First-principles data

r2SCAN+rVV10 predicts that the etch step (*Si)GeHF2 + HF(g) + H2O(g) → *SiH + GeHF3(g) + H2O(g) (HF breaking the last Ge-Si back bond, with H2O as the proton's relay) on H-Si(111) surface with each top Si atom singly terminated (1.15 nm² surface cell) (remark: its k-points omit Γ, so the gap may be too wide) has a HOMO level of the slab before the etch step (E_vac = 0) of -5.51 eV, a lowest unoccupied orbital energy of the initial slab on the absolute vacuum scale of -4.08 eV and a highest occupied eigenvalue of the reacted slab, referenced to the vacuum level, with no gas-phase products present of -5.05 eV.
r2SCAN+rVV10 gives the etch step (*O)3SiF + CH3F(g) → (*O)2SiF2 + *OCH3 (CH3F breaking the Si-O back bond) on hydroxylated α-cristobalite SiO₂(101) (4.9 OH/nm², single silanols) (1.63 nm² surface cell) a HOMO level of the slab before the etch step (E_vac = 0) of -8.21 eV, a lowest unoccupied orbital energy of the initial slab on the absolute vacuum scale of -1.53 eV and a change in outward dipole moment per cell from the initial surface to the transition state of 0.24 e Å.